Compound; Symmetry; System; Functional; Calculated maximum gap around the Fermi energy [eV]; Calculated highest occupied to lowest unoccupied eigenvalue gap [eV]
Mo2S3Te; Pmc21; neutral point defect v_S (site 3 of 3), cell size N_atoms = 24; DD-RSH-CAM; 0.612; 0.612
In3Al3P5As; P1; Cd substituting for In (site 2 of 3), 1 in 6; HSE06; 1.912; 0.000
BiSbTe3; Pmn21; point defect Zr_Bi (6-fold site), 1 of 8 replaced; HSE06+D3(BJ); 0.729; 0.000
scheelite ZrGeO4; -; -; PBEsol; 3.912; 3.912